compound, space group, case, theory, remark, result
Al3GaP4, P-43m, "interstitial magnesium (Mg_i), alloy with an ordered atomic arrangement", DD-RSH-CAM, -, Mg–P nearest-neighbour bond length for charge +2 2.42 Å; Mg–P nearest-neighbour bond length for charge 0 2.40 Å
AlInP2, P-4m2, interstitial magnesium (Mg_i), hybrid DFT (HSE06), the guest may have taken a host atom's site, Mg–P nearest-neighbour bond length for charge 0 2.37 Å